DFT results

Compound; System; Functional; Remark; Result
isolated system of one neutral beryllium atom and one neutral hafnium atom; lowest electronic state found, head-on collision, by centre-of-mass energy; scalar-relativistic MP2; not checked against measurements; "turning-point distance for a collision energy of 300 eV 0.573 Å; turning-point distance for a collision energy of 1000 eV 0.3826 Å; turning-point distance for a collision energy of 3000 eV 0.245 Å"
isolated system of one neutral copper atom and one neutral rubidium atom; lowest electronic state found, head-on collision, by centre-of-mass energy; scalar-relativistic LDA; not checked against measurements; "turning-point distance for a collision energy of 1000 eV 0.593 Å; turning-point distance for a collision energy of 3000 eV 0.4125 Å"
an isolated pair of neutral Se and In atoms; lowest electronic state found, head-on collision, by centre-of-mass energy; scalar-relativistic Hartree-Fock; not checked against measurements; "turning-point distance for a collision energy of 1000 eV 0.660 Å; turning-point distance for a collision energy of 3000 eV 0.4682 Å"
isolated system of one neutral bromine atom and one neutral rhodium atom; lowest electronic state found, head-on collision, by centre-of-mass energy; scalar-relativistic LDA; not checked against measurements; "turning-point distance for a collision energy of 1000 eV 0.642 Å; turning-point distance for a collision energy of 3000 eV 0.4619 Å"
isolated system of one neutral platinum atom and one neutral gold atom; lowest electronic state found, head-on collision, by centre-of-mass energy; scalar-relativistic ωB97M-V; "not checked against measurements; lacks spin-orbit coupling, which matters here"; "turning-point distance for a collision energy of 1 eV 2.007 Å; turning-point distance for a collision energy of 3 eV 1.921 Å; turning-point distance for a collision energy of 10 eV 1.754 Å; turning-point distance for a collision energy of 30 eV 1.541 Å; turning-point distance for a collision energy of 100 eV 1.276 Å"
isolated system of one neutral cobalt atom and one neutral zirconium atom; lowest electronic state found, head-on collision, by centre-of-mass energy; scalar-relativistic MP2; not checked against measurements; "turning-point distance for a collision energy of 300 eV 0.794 Å; turning-point distance for a collision energy of 1000 eV 0.595 Å; turning-point distance for a collision energy of 3000 eV 0.4144 Å"
isolated system of one neutral germanium atom and one neutral lanthanum atom; lowest electronic state found, head-on collision, by centre-of-mass energy; scalar-relativistic r2SCAN; not checked against measurements; "turning-point distance for a collision energy of 1000 eV 0.666 Å; turning-point distance for a collision energy of 3000 eV 0.4716 Å"
isolated system of one neutral iron atom and one neutral platinum atom; lowest electronic state found, head-on collision, by centre-of-mass energy; scalar-relativistic MP2; "not checked against measurements; lacks spin-orbit coupling, which matters here; less sure, as one determinant describes the pair poorly"; "turning-point distance for a collision energy of 1 eV 1.745 Å; turning-point distance for a collision energy of 3 eV 1.674 Å; turning-point distance for a collision energy of 10 eV 1.505 Å"
isolated system of one neutral rubidium atom and one neutral antimony atom; lowest electronic state found, head-on collision, by centre-of-mass energy; scalar-relativistic r2SCAN; not checked against measurements; "turning-point distance for a collision energy of 1000 eV 0.691 Å; turning-point distance for a collision energy of 3000 eV 0.485 Å"
isolated system of one neutral calcium atom and one neutral germanium atom; lowest electronic state found, head-on collision, by centre-of-mass energy; scalar-relativistic r2SCAN; not checked against measurements; "turning-point distance for a collision energy of 1000 eV 0.525 Å; turning-point distance for a collision energy of 3000 eV 0.3574 Å"
isolated system of one neutral chromium atom and one neutral selenium atom; lowest electronic state found, head-on collision, by centre-of-mass energy; scalar-relativistic r2SCAN; not checked against measurements; "turning-point distance for a collision energy of 1 eV 1.719 Å; turning-point distance for a collision energy of 3 eV 1.647 Å; turning-point distance for a collision energy of 10 eV 1.491 Å; turning-point distance for a collision energy of 30 eV 1.282 Å; turning-point distance for a collision energy of 100 eV 1.020 Å; turning-point distance for a collision energy of 300 eV 0.787 Å"
an isolated pair of neutral S and La atoms; lowest electronic state found, head-on collision, by centre-of-mass energy; scalar-relativistic LDA; not checked against measurements; "turning-point distance for a collision energy of 1 eV 1.728 Å; turning-point distance for a collision energy of 3 eV 1.683 Å; turning-point distance for a collision energy of 10 eV 1.566 Å; turning-point distance for a collision energy of 30 eV 1.380 Å; turning-point distance for a collision energy of 100 eV 1.111 Å; turning-point distance for a collision energy of 300 eV 0.833 Å"
isolated system of one neutral carbon atom and one neutral osmium atom; lowest electronic state found, head-on collision, by centre-of-mass energy; scalar-relativistic r2SCAN; "not checked against measurements; lacks spin-orbit coupling, which matters here"; "turning-point distance for a collision energy of 1 eV 1.276 Å; turning-point distance for a collision energy of 3 eV 1.244 Å; turning-point distance for a collision energy of 10 eV 1.162 Å; turning-point distance for a collision energy of 30 eV 1.029 Å; turning-point distance for a collision energy of 100 eV 0.835 Å"
isolated system of one neutral fluorine atom and one neutral neon atom; lowest electronic state found, head-on collision, by centre-of-mass energy; scalar-relativistic r2SCAN; not checked against measurements; "turning-point distance for a collision energy of 1000 eV 0.2946 Å; turning-point distance for a collision energy of 3000 eV 0.166 Å"
isolated system of one neutral cobalt atom and one neutral molybdenum atom; lowest electronic state found, head-on collision, by centre-of-mass energy; scalar-relativistic CCSD(T); "not checked against measurements; less sure, as one determinant describes the pair poorly"; turning-point distance for a collision energy of 1 eV 1.693 Å
isolated system of one neutral oxygen atom and one neutral zirconium atom; lowest electronic state found, head-on collision, by centre-of-mass energy; scalar-relativistic CCSD(T); "not checked against measurements; less sure, as one determinant describes the pair poorly"; turning-point distance for a collision energy of 300 eV 0.644 Å